| Compound | Symmetry | System | Theory | Remark | Result |
|---|---|---|---|---|---|
| underdense amorphous InGaZnO₄ of density 5.24 g/cm³ | - | Ga atom (bonded to 4 O; 3.68 Å from the defect) at an O vacancy with one H 4.2 Å away (charge -1; as H on metal; the missing O was bonded to 2 In and 1 Zn; the metals nearest to the vacant site are In at 1.6 Å, In at 1.8 Å, Zn at 2.2 Å, Zn at 2.6 Å and In at 3.4 Å) | r2SCAN meta-GGA | not checked against measurements; a learned potential made the glass; metals trap two of the electrons, and in HSE06 such forms are almost never as stable as charge +1; without the cell's charged background, about 0.2 eV higher per unit of positive charge; with the core hole its sign may differ | initial-state Ga 1s binding-energy shift (relative to its element's mean in the defect-free film) -0.24 eV; initial-state Ga 1s binding-energy shift (relative to the same atom without the defect) 0.00 eV |
| amorphous SiO2 with 2.1 OSiMe3 and 2.1 OH per nm² | - | etch step (*O)3Si(OSi(CH3)3) + HF(g) + HF(g) → (*O)3SiF + HF(g) + Si(CH3)3(OH)(g) (HF replacing OSi(CH3)3, with a second HF as the proton's relay), at the Si that starts bonded to O at 1.59, O at 1.61, O at 1.65 and O at 1.65 Å, whose 1.59 Å bond breaks, 1.45 nm² cell | transition-state theory on HSE06-D3(BJ)//r2SCAN+rVV10 with a ωB97M-V cluster correction | r2SCAN+rVV10 missed its lab check on barriers; one patch of a glass that a learned potential made; one site of one small amorphous model; the products lie above the transition state | log10 of the rate constant of crossing the barrier in s⁻¹ (from the adsorbed state, 25 °C) -4.8; log10 of the rate constant of crossing the barrier in s⁻¹ (from the adsorbed state, 250 °C) 2.2; log10 of the rate constant of crossing the barrier in s⁻¹ (from the adsorbed state, 600 °C) 5.9 |
| 4H-SiC | - | Hg-for-Si substitution, 4H polytype, q = -1, S = 1/2, hexagonal Si site, near-C1 symmetry | DD-PBE0 on HSE06 geometries | - | net spin on all the C atoms 0.83 electrons; net spin on all the Hg atoms 0.11 electrons; net spin on all the Si atoms 0.06 electrons |
| diffusion of the pair of substitutional Co and a vacancy on Ni sites in bulk CsCl-type NiAl | - | - | DFT (PBEsol) | not checked against measurements | migration barrier 3.12 eV |
| diamond cubic Si | Fd-3m | interstitial Pt, total magnetic moment 1 μB for q = +1 and 0 μB for q = 0 | HSE06 + one-dimensional multiphonon theory | from an extrapolated curve; such values missed their lab check badly, and real capture can be far faster | direct multiphonon capture cross-section at 300 K (hole capture at charge 0) 2.1e-14 cm²; direct multiphonon capture cross-section at 450 K (hole capture at charge 0) 1.6e-14 cm²; direct multiphonon capture coefficient at 300 K (hole capture at charge 0) 3.2e-07 cm³/s; activation energy of the capture cross-section near 300 K (hole capture at charge 0) -0.02 eV |
| amorphous In-Ga-O with In:Ga = 1:5 | - | H atom (neighbours Ga at 1.52 Å (which has 3 O), In at 2.30 Å (6 O); nearest O at 2.19 and 2.60 Å) at interstitial H (charge -1; as H on metal; nearest metals Ga at 1.5 Å, In at 2.3 Å, Ga at 2.3 Å, Ga at 3.5 Å and Ga at 3.5 Å) | r2SCAN meta-GGA | such values missed their lab check, which had only other elements; a learned potential made the glass; usually not the lowest form at this charge; includes a lasting rearrangement of the glass | quadrupole coupling C_Q of ²H 0.084 MHz; field-gradient asymmetry η 0.23 |
| Mo₃Si | Pm-3n | freestanding NW (wire axis ∥ [110], D = 0.43 nm), 7-atom Mo₅Si₂ repeat unit | PBEsol on rescaled r2SCAN geometries | functionals differ widely on its moments | density of states at the Fermi level (broadened, with the Fermi level inside its gap) 0.0001 states/(eV atom) |
| the gas-phase ligand exchange WH2F4 + AlH3 → WH3F3 + AlH2F | - | - | CCSD(T)//ωB97X-D3(BJ) | not checked against measurements; part of the path wasn't followed, so the barrier may be higher; its basis overbinds saddles with such heavy atoms, so the barrier is probably too low | transition-state enthalpy at 298 K (relative to the separated reactants, singlet path) -63.2 kJ/mol |
| Al(N(CH3)2)3 adsorbed on Al-terminated θ-CuAl2(001) precovered with 1.1 iPr-amd per nm² | - | 1.83 nm² cell, iPr-amd: N,N'-diisopropylacetamidinate | rev-vdW-DF2 | the surface itself rearranges | work function change on adsorption -0.14 eV; highest harmonic wavenumber of the adsorbate 3013 cm-1 |
| uncovered (110) surface of GeO₂ with the rutile structure | - | ordered monolayer of the thiol C10H5F17S (R-SH → RS* + H*, R = 1H,1H,2H,2H-perfluorodecyl, H* on a surface anion), 2.8 molecules/nm², 1 per cell | optB88-vdW on rev-vdW-DF2 geometries | not checked against measurements; sensitive to the slab's thickness | reaction energy per molecule (from the uncoated surface and the gas, negative if favourable) -2.67 eV |
| initially clean GaN(10-10) with 1.0 adsorbed HBr molecules per nm² | - | reaction HBr(g) → HBr(surface, split or whole), periodic surface cell, 0.99 nm² in area | RPBE//r2SCAN+rVV10 | not checked against measurements | mean reaction energy (from zero up to this coverage) -2.60 eV |
| zinc-blende GaAs | F-43m | Si-for-As substitution complexed with a Ga-site vacancy, total magnetic moment 0 μB for q = -2 and 1 μB for q = -3 | HISS | the pair isn't bound at some charges; from an extrapolated curve; such barriers missed their lab check, and real ones can be far lower | classical capture barrier from the configuration-coordinate curves (electron capture at charge -2) 0.05 eV |
| reaction TiCpCl3* + SiI3* → TiCpCl2* + SiClI3* on Si-terminated TiSi(210) (axes b < c < a) | - | - | harmonic transition-state theory on r2SCAN+rVV10//rev-vdW-DF2 | the same calculation in rev-vdW-DF2 missed its lab check on barriers; an adsorbate has partly split; a lower path, on which other bonds change too, may exist; a much lower path may exist; further bonds break past the saddle | log10 of the forward rate constant in s⁻¹ (200 °C, per site at unit coverages) 0.4 |
| bare Pt(111) | - | reacted ClF3 (split into ClF (on Pt) and 2 × F (on Pt)), coverage 0.94 per nm² | r2SCAN on r2SCAN+rVV10 geometries | other products may be lower | work function with the adsorbate 6.33 eV |
| Ti replacing Ni at the coincidence-site interface joining the (110) face of NiAl to the (110) face of body-centred cubic Ta | - | 1 solute per 0.70 nm², 2:3 surface unit cell match, twist angle 0°, Ta strain 0.1% and 0.1% | DFT (PBEsol) | the same calculation in r2SCAN missed its lab check; an idealized interface, with no sites tried inside the Ta; the conductor would break within itself first | Rice-Wang change in the work of separation per solute atom (negative if embrittling) (solute on the NiAl fracture surface) 0.18 eV |
| amorphous In-Zn-O with In:Zn = 1:2 | - | Zn atom (bonded to 4 O; 2.64 Å from the defect) at an O vacancy (charge +2; the missing O was bonded to 2 In and 1 Zn; nearest metals In at 2.1 Å, Zn at 2.2 Å, In at 2.3 Å, Zn at 2.6 Å and Zn at 3.2 Å) | r2SCAN meta-GGA | not checked against measurements; a learned potential made the glass; without the cell's charged background, about 0.2 eV higher per unit of positive charge; with the core hole its sign may differ | initial-state Zn 1s binding-energy shift (relative to its element's mean in the defect-free film) 0.16 eV; initial-state Zn 1s binding-energy shift (relative to the same atom without the defect) 0.33 eV |
| sapphire (Al₂O₃) | - | Te-for-O substitution, total magnetic moment 0 μB for q = +4 and 1 μB for q = +3 | HISS | it has rearranged away from the named sites; one charge is never the lowest (negative U); an unsure charge correction; such values missed their lab check | relaxation energy (charge +4, from the geometry of charge +3) 1.68 eV; Huang Rhys factor (charge +4, from the geometry of charge +3) 40; effective phonon energy (charge +4, along the +4/+3 configuration coordinate) 35 meV; relaxation energy (charge +3, from the geometry of charge +4) 1.72 eV; Huang Rhys factor (charge +3, from the geometry of charge +4) 41; effective phonon energy (charge +3, along the +4/+3 configuration coordinate) 35 meV |
| unmodified ruthenium (10-10) | - | ordered monolayer of the phosphonic acid C12H27O3P (R-PO(OH)2 → RPO3H* + ½ H2, R = dodecyl) | optB88-vdW on rev-vdW-DF2 geometries | not checked against measurements; a small difference, which magnifies errors | reaction energy per added molecule (on going from 3.49 to 4.36 per nm², negative if favourable) -4.2 eV |
| surface reaction ZrI₄* → ZrI₃* + I* on aluminum-terminated D023-ZrAl₃(110) | - | - | RPBE//rev-vdW-DF2 | this method puts whole depositions too far uphill | reaction energy (each species adsorbed separately) -0.14 eV |
| C | Fd-3m | Ge on C's site next to N on C's site, in its lowest form at each charge | r2SCAN meta-GGA | - | lowest principal value of the elastic dipole (positive if it expands the crystal) (charge +1, Fermi level at the valence band top) 27.8 eV; middle principal value of the elastic dipole (positive if it expands the crystal) (charge +1, Fermi level at the valence band top) 31.1 eV; highest principal value of the elastic dipole (positive if it expands the crystal) (charge +1, Fermi level at the valence band top) 31.1 eV |
| BN | F-43m | Si-for-B substitution complexed with a N-site vacancy, ground-state configuration in each charge state | r2SCAN meta-GGA | not checked against measurements | transition level above valence band (+1/0) 2.24 eV; pressure coefficient of the transition level's height above the valence band (+1/0) -4 meV/GPa; pressure coefficient of the transition level's depth below the conduction band (+1/0) 7 meV/GPa |
| pristine (101) facet of anatase TiO₂ | - | reaction Ti(CF3COO)* + CF3COOH(g) → Ti(CF3COO)2* + H* (on O) at a top Ti atom (originally bonded to 5 O), periodic surface cell, 1.55 nm² in area | rev-vdW-DF2//r2SCAN+rVV10 | not checked against measurements; a state may be metastable | reaction energy of the ligand's uptake -0.67 eV |
| a-In–Ga–Zn–O with cation ratio In:Ga:Zn = 3:1:2 | - | Zn atom (neighbours O at 1.97, 2.00, 2.04, 2.11 and 2.13 Å; nearest metal In at 3.10 Å; 2.47 Å from the defect) at interstitial H (charge +1; as a hydroxyl; nearest metals Zn at 2.3 Å, Zn at 2.5 Å, Zn at 2.8 Å, Ga at 3.1 Å and Zn at 3.1 Å) | r2SCAN meta-GGA | not checked against measurements; a learned potential made the glass; without the cell's charged background, about 0.2 eV higher per unit of positive charge; with the core hole its sign may differ | initial-state Zn 1s binding-energy shift (relative to its element's mean in the defect-free film) -0.36 eV; initial-state Zn 1s binding-energy shift (relative to the same atom without the defect) -0.51 eV |
| a-In–Ga–Zn–O with cation ratio In:Ga:Zn = 3:2:1 | - | In atom (bonded to 6 O at 2.11 to 2.53 Å), pristine structure from quench run 4 | HSE06 on r2SCAN geometries | such values missed their lab check, which had only other elements; a learned potential made the glass | quadrupole coupling C_Q of ¹¹⁵In 201 MHz |